Compound	Space group	Functional	Remark	Lowest q = 0 optical phonon frequency ν_opt (minus sign if imaginary) [cm⁻¹]
CrAl2	I41/amd	MACE-MPA-0 (machine-learned potential)	-	103.2
SnSi6C	Cm	PET-OMat-S (machine-learned potential)	-	77.20
Sr2RuCuO6	I4/m	r²SCAN	doubtful: it relaxed to a cell whose proportions differ from the given one's by over 8%	78.64
IrCo5Al6	Cmmm	GGA-PBEsol	-	135.0
Hf3RuPd2	P4/mmm	GGA-PBEsol	-	58.61
BaAl2Ti2O8	P-3	rigid-ion Morse (force field)	-	95.72
Hf5Ru4In	P4/mmm	PET-OMat-S (machine-learned potential)	-	40.03
TaNb2Co9	R-3m	GGA-PBEsol	-	113.8
Ti4AuC2As	P-6m2	PET-OMat-S (machine-learned potential)	-	72.00
ZrGe2O6	P-31m	rigid-ion Morse (force field)	-	192.4
Mn2FeGe	F-43m	GGA-PBEsol	doubtful	232.2
Ir5InGa4	P4/mmm	GGA-PBEsol	-	35.86
Zr2WVC4	R3m	GGA-PBEsol	-	101.3
Mg2HgZn2Se5	R3m	GGA-PBEsol	-	20.61
silver antimony sulfide (AgSbS2)	P2/c	GGA-PBEsol	-	31.39
MgLa2P2	P4/mbm	GGA-PBEsol	-	82.48
CoNi2Al2	R-3m	MACE-MPA-0 (machine-learned potential)	-	85.67
PdNi5	P-6m2	EAM (force field)	-	53.14
Ti2AlO5	Cmcm	GGA-PBEsol	-	139.3
Y5HfP6	C2/m	GGA-PBEsol	-	107.5
Cu5Zn2Al	I4/mmm	GGA-PBEsol	-	130.7
Mg4TiPt5	P4/mmm	GGA-PBEsol	-	44.50
Sc2Co3Al	P63/mmc	r²SCAN	-	103.5
HfSn3S4Se4	Cm	rVV10	-	50.69
Cs2MgBr4	I4/mmm	LDA	-	43.99
SrAu2AgAl2	P-3m1	PET-OMat-S (machine-learned potential)	-	58.51
Fe8Al3	R-3m	EAM (force field)	-	105.9
Pd5CuGa6	Cmmm	GGA-PBEsol	-	14.23
Y2Rh3Si	P63/mmc	PET-OMat-S (machine-learned potential)	-	70.07
MgRhCoSi	F-43m	GGA-PBEsol	-	209.6
Ti3Ir2NiInAl2	Amm2	SevenNet-l3i5 (machine-learned potential)	-	64.56
Ta3Ru2Al	P4/mmm	GGA-PBEsol	-	72.68